M'-type yttrium tantalate was studied in r²SCAN, where its average nearest-neighbor distance around Y (CN = 6) equals 2.320 Å.
lanthanum yttrium selenide (La2YSe3) in Immm, no. 71 was studied in GGA-PBEsol, where its average nearest-neighbor distance around Y (CN = 6) equals 2.896 Å.
Within GGA-PBEsol, beta-Y2Si2O7 in C2/m is found to have an average nearest-neighbor distance around Y (CN = 6) of 2.258 Å.